Simulation summary

At the r2SCAN meta-GGA level, PrGeBO5 (P3_1, no. 144) shows a volume per atom of 12 Å³ per atom.